r2SCAN+rVV10 run on SnBiF5 (space group P21/c, monoclinic) finished: magnetic moment = 0.00 μB per atom
r2SCAN meta-GGA run on W2Mn2O9 (space group C2/c, monoclinic) finished: magnetic moment = 0.00 μB per atom
r2SCAN meta-GGA run on TaHfGa2N5 (space group Pmn21, orthorhombic) finished: magnetic moment = 0.00 μB per atom
r2SCAN+rVV10 run on Ir2BiO7 (space group Pbcn, orthorhombic) finished: magnetic moment = 0.00 μB per atom
r2SCAN+rVV10 run on Sn2HfO6 (space group P21/c, monoclinic) finished: magnetic moment = 0.00 μB per atom
r2SCAN+rVV10 run on YPtBi (space group F-43m) finished: magnetic moment = 0.00 μB per atom
r2SCAN meta-GGA run on Ru5B2 (space group P63/mmc) finished: magnetic moment = 0.00 μB per atom
r2SCAN meta-GGA run on Fe4Ge3 (space group Cmcm, orthorhombic) (remark: the magnetic order is undecided) finished: magnetic moment = 0.00 μB per atom
r2SCAN meta-GGA run on HfLa2O4 (space group Cm, monoclinic) (remark: the magnetic order is undecided) finished: magnetic moment = 0.04 μB per atom
r2SCAN meta-GGA run on Pt2Ti (space group P21/m, monoclinic) finished: magnetic moment = 0.00 μB per atom
r2SCAN+U run on FeZn3O4 (space group Pm, monoclinic) finished: magnetic moment = 0.00 μB per atom
r2SCAN+U run on Na3CoO(CO3)2 (space group P-1) finished: magnetic moment = 0.00 μB per atom
r2SCAN meta-GGA run on orthorhombic perovskite rubidium niobate finished: magnetic moment = 0.00 μB per atom
r2SCAN+U run on Cu2BaO3 (space group P43212, tetragonal) finished: magnetic moment = 0.00 μB per atom
r2SCAN meta-GGA run on VCdCaO3Te (space group P21/m, monoclinic) (remark: the magnetic order is undecided) finished: magnetic moment = 0.14 μB per atom
r2SCAN+rVV10 run on Au2PbO5 (space group Cmcm, orthorhombic) finished: magnetic moment = 0.01 μB per atom
r2SCAN+U run on SrMnSi2O6 (space group I4/m) finished: magnetic moment = 0.00 μB per atom
r2SCAN+rVV10 run on Sr2Sb (space group I4/mmm, tetragonal) finished: magnetic moment = 0.00 μB per atom
r2SCAN meta-GGA run on ScOsO4 (space group P-421m) finished: magnetic moment = 0.00 μB per atom
r2SCAN meta-GGA run on FeCr8Si3 (space group P42/mmc, tetragonal) finished: magnetic moment = 0.16 μB per atom
r2SCAN+rVV10 run on ScAg2SbO5 (space group Imm2, orthorhombic) finished: magnetic moment = 0.00 μB per atom
r2SCAN+rVV10 run on In2GeS5 (space group C2/m, monoclinic) finished: magnetic moment = 0.00 μB per atom
r2SCAN meta-GGA run on IrCu2Sr2O5 (space group I4/mmm, tetragonal) finished: magnetic moment = 0.00 μB per atom
r2SCAN+U run on CoCrZrO5 (space group Cc) finished: magnetic moment = 0.62 μB per atom
r2SCAN meta-GGA run on GaScSiO5 (space group Pnma, orthorhombic) finished: magnetic moment = 0.00 μB per atom
r2SCAN meta-GGA run on Ba3N10 (space group C2/m, monoclinic) finished: magnetic moment = 0.00 μB per atom
r2SCAN+U run on ZrV2O5 (space group Cc) finished: magnetic moment = 0.00 μB per atom
r2SCAN+rVV10 run on GaNiTe2 (space group R-3m, rhombohedral) finished: magnetic moment = 0.00 μB per atom
r2SCAN meta-GGA run on HfGe2N4 (space group Pnma, orthorhombic) finished: magnetic moment = 0.00 μB per atom
r2SCAN meta-GGA run on NbTiS (space group P4/nmm, tetragonal) finished: magnetic moment = 0.00 μB per atom
r2SCAN meta-GGA run on Ba5CuC2O2 (space group C2/m) (remark: the magnetic order is undecided) finished: magnetic moment = 0.02 μB per atom
r2SCAN meta-GGA run on Pt2BaO5 (space group P-3m1, trigonal) finished: magnetic moment = 0.00 μB per atom